Q: What does scalar-relativistic CCSD(T) give for an isolated pair of neutral Co and Y atoms (lowest electronic state found, head-on collision, by centre-of-mass energy) (remark: not checked against measurements; less sure, as one determinant describes the pair poorly)?
A: The distance of closest approach (at 1 eV) is 1.596 Å, the distance of closest approach (at 3 eV) is 1.528 Å, the distance of closest approach (at 10 eV) is 1.392 Å and the distance of closest approach (at 30 eV) is 1.219 Å.

Task: estimate the scalar-relativistic Hartree-Fock result for an isolated neutral V–Zn atom pair (energies in the center-of-mass system, collision at zero impact parameter, lowest state found) (remark: not checked against measurements).
Answer: distance of closest approach (at 1 eV) 2.390 Å, distance of closest approach (at 3 eV) 1.975 Å, distance of closest approach (at 10 eV) 1.597 Å, distance of closest approach (at 30 eV) 1.275 Å, distance of closest approach (at 100 eV) 0.978 Å and distance of closest approach (at 300 eV) 0.732 Å

Task: estimate the scalar-relativistic CCSD(T) result for an isolated neutral Cr–Ru atom pair (energies in the center-of-mass system, collision at zero impact parameter, lowest state found) (remark: not checked against measurements).
Answer: distance of closest approach (at 100 eV) 0.998 Å, distance of closest approach (at 300 eV) 0.797 Å, distance of closest approach (at 1000 eV) 0.595 Å and distance of closest approach (at 3000 eV) 0.4132 Å

Task: estimate the scalar-relativistic Hartree-Fock result for an isolated pair of neutral Si and Zn atoms (lowest electronic state found, head-on collision, by centre-of-mass energy) (remark: not checked against measurements).
Answer: distance of closest approach (at 1000 eV) 0.4668 Å and distance of closest approach (at 3000 eV) 0.3118 Å

Q: What does scalar-relativistic PBE0 give for an isolated neutral Kr–Ba atom pair (energies in the center-of-mass system, collision at zero impact parameter, lowest state found) (remark: not checked against measurements)?
A: The distance of closest approach (at 1 eV) is 2.696 Å, the distance of closest approach (at 3 eV) is 2.355 Å, the distance of closest approach (at 10 eV) is 1.987 Å, the distance of closest approach (at 30 eV) is 1.646 Å, the distance of closest approach (at 100 eV) is 1.276 Å and the distance of closest approach (at 300 eV) is 0.964 Å.

Q: What does scalar-relativistic CCSD(T) give for an isolated neutral H–Co atom pair (energies in the center-of-mass system, collision at zero impact parameter, lowest state found) (remark: not checked against measurements)?
A: The distance of closest approach (at 3000 eV) is 0.0766 Å.

Task: estimate the scalar-relativistic ωB97M-V result for an isolated neutral N–Mo atom pair (energies in the center-of-mass system, collision at zero impact parameter, lowest state found) (remark: not checked against measurements).
Answer: distance of closest approach (at 1 eV) 1.269 Å, distance of closest approach (at 3 eV) 1.232 Å, distance of closest approach (at 10 eV) 1.142 Å, distance of closest approach (at 30 eV) 1.005 Å, distance of closest approach (at 100 eV) 0.816 Å and distance of closest approach (at 300 eV) 0.627 Å

Task: estimate the scalar-relativistic PBE0 result for an isolated neutral N–Mg atom pair (energies in the center-of-mass system, collision at zero impact parameter, lowest state found) (remark: not checked against measurements).
Answer: distance of closest approach (at 1 eV) 1.562 Å, distance of closest approach (at 3 eV) 1.434 Å, distance of closest approach (at 10 eV) 1.215 Å, distance of closest approach (at 30 eV) 0.942 Å, distance of closest approach (at 100 eV) 0.658 Å and distance of closest approach (at 300 eV) 0.464 Å